DFT results

Task: estimate the an optimally tuned hybrid (PBE-based) result for AgGaTe<sub>3</sub>Zn (Cm).
Answer: tuned share of exact exchange at short range 29.8 % and spread of the Wannier function that it's tuned on 3.25 Å²